Simulation summary

With r²SCAN, we obtain for the (111) Fe2AlB2 surface (Cmmm) a non-dissociative H2O adsorption energy with the r2SCAN functional of -0.46 eV.

Experiment gives SrTa2O6 (Pnma) a band gap of 4.4 eV (orthorhombic). With HSE06, we obtain for alpha-SrTa2O6 a calculated direct gap Eg^dir of 4.91 eV.

Calculations on Dy2MnIr3 (P63/mmc) with r²SCAN yield a mean formation energy of a set of vacancies of 1.91 eV.

Calculations on the (100) Fe3Pt4Ga surface (P4/mmm) with r²SCAN yield a surface energy of 2.0 J/m2.

With r2SCAN+rVV10, we obtain for La2Cu5Zn12 (R-3m) a shear modulus G of 52 GPa and a tensile modulus of 133 GPa.

With r²SCAN, we obtain for the (13-1) Zr15N16 surface (P-1) (remark: on (13−1), O next to Zr, H to N and Zr) a r2SCAN activation energy for dissociation of adsorbed H2O of 0.06 eV and a TS energy for H2O bond scission calculated with the r2SCAN meta-GGA of -0.866 eV.

Calculations on the (201) surface of Ti2TaGe2 (P4/mbm) with r²SCAN yield a surface energy of 2.0 J/m2.

With r2SCAN, harmonic, we obtain for Sr2(O2)F2 (C2/m) a min. optical phonon freq. at Γ (DFT-r2SCAN, neg. if imag.) of 111 cm^-1, an ω_max(Γ) (r2SCAN, no LO-TO splitting) of 902 cm^-1, a lowest phonon frequency at cell-doubling wave vectors from r2SCAN (negative values denote imaginary modes) of 56 cm^-1, a r2SCAN imaginary soft-mode frequency (most negative value, 0 if none) of 0 cm^-1, a highest frequency in the r²SCAN phonon dispersion of 903 cm^-1 and an average phonon frequency ⟨ω⟩ calculated with r2SCAN of 251 cm^-1.

With r²SCAN, we obtain for VMo12Si23 (P1) a volume per atom of 13 Å3/atom.

Calculations on CdIn4Sb4S (Cm) with r2SCAN+rVV10 yield a crystallographic density Dx of 5.54 g/cm³, an energy above the convex hull of competing phases of 38 meV atom⁻¹ and an atomization energy per atom of 2.88 eV per atom.

Calculations on BiScTe3 (R3m) with HSE06 yield a calculated band-gap energy of 1.3 eV.

Calculations on U2Pt2Sn (P42/mnm) with r²SCAN yield a ΔHf of -0.8 eV per atom.

Calculations on Ag2CuPS4 (Pmn21) with HSE06 yield a ΔHf of -0.3 eV per atom.

Calculations on Y4Zr3O12 (P-1) with HSE06 yield a magnetization M of 0.0 μB per atom.

Calculations on Sr2TmTaO6 (P21/c) with r²SCAN (remark: 4f levels left out) yield a calculated band-gap energy of 4.5 eV.

Calculations on Zr26NbP27 (Fm-3m) with r²SCAN yield a bulk modulus K of 142 GPa.

Calculations on Ba5Sc6O14 (Cmc21) with r²SCAN yield a crystallographic density Dx of 4.26 g/cm³, an energy above the convex hull of competing phases of 128 meV atom⁻¹ and an atomization energy per atom of 6.33 eV per atom.

Calculations on CsPdAs (Immm) with r²SCAN yield a magnetization M of 0.0 μB per atom.

With r2SCAN+U, we obtain for Ca2CrO4 (Pbca) a magnetization M of 0.0 μB per atom.

With HSE06, we obtain for Rb2KAlP2 (Ibam) a calculated band-gap energy of 1.6 eV.

Calculations on Cu8In4Al4PTe15 (P1) with HSEsol yield a volume per atom of 27 Å3/atom.

With r²SCAN, we obtain for the (110) Fe9Co7 surface (Pm-3m) (remark: on the Fe5Co3 side of (110), O next to Fe, H to Co and Fe) a r2SCAN activation energy for dissociation of adsorbed H2O of 0.55 eV, a r2SCAN final-state (FS) energy of H2O split into neighbouring adsorbates of -1.87 eV and a TS energy for H2O bond scission calculated with the r2SCAN meta-GGA of -0.043 eV.

Calculations on NaLuTe2 (R-3m) with an optimally tuned hybrid (PBE-based) yield a tuned short-range exact-exchange mixing parameter of 37.3 % and a spread of the WF selected for tuning of 3.09 Å².

Calculations on the (110) cubic CdTe surface with the study of adsorption in HSE06 (starting from r2SCAN+rVV10's structures) yield a HSE06 adsorption energy of CO of -0.12 eV.